Task: estimate the r2SCAN meta-GGA result for monoclinic Eu2CmTaO6 (No. 14).
Answer: volume 14 Å³ per atom

Task: estimate the r²SCAN+rVV10 result for tetragonal K4Ag3Br10 (No. 139).
Answer: volume 31 Å³ per atom

Task: estimate the r2SCAN meta-GGA result for monoclinic Na9AcSi4S12 (No. 5).
Answer: volume 22 Å³ per atom

Q: What does r2SCAN meta-GGA give for CaScAl2 (P4/mmm)?
A: The volume is 22 Å³ per atom.

Q: What does r2SCAN meta-GGA give for MgRuGe4 (I4/mcm)?
A: The volume is 17 Å³ per atom.

Task: estimate the r2SCAN meta-GGA result for hexagonal Ba2Ca3InAl5 (No. 187).
Answer: volume 28 Å³ per atom

Q: What does r2SCAN meta-GGA give for orthorhombic LuPtGa (No. 62)?
A: The volume is 19 Å³ per atom.

Q: What does r2SCAN meta-GGA give for orthorhombic LaNiGe2 (No. 63)?
A: The volume is 19 Å³ per atom.

Q: What does r2SCAN meta-GGA give for V12CoAl3 (Pmmm)?
A: The volume is 13 Å³ per atom.

Q: What does r2SCAN meta-GGA give for tetragonal Nb5V2 (No. 139)?
A: The volume is 17 Å³ per atom.

Q: What does r2SCAN meta-GGA give for orthorhombic SrPd5As2 (No. 71)?
A: The volume is 18 Å³ per atom.

Q: What does r2SCAN meta-GGA give for cubic ZrCuAgIn (No. 216)?
A: The volume is 18 Å³ per atom.

Task: estimate the r2SCAN meta-GGA result for tetragonal Ca2Pd4AgSn3 (No. 115).
Answer: volume 22 Å³ per atom

Task: estimate the r2SCAN meta-GGA result for monoclinic Zr6C5 (No. 12).
Answer: volume 14 Å³ per atom

Task: estimate the r²SCAN+rVV10 result for triclinic C15H19NO3S (No. 2).
Answer: volume 9 Å³ per atom

Q: What does r2SCAN meta-GGA give for orthorhombic LaSn (No. 63)?
A: The volume is 32 Å³ per atom.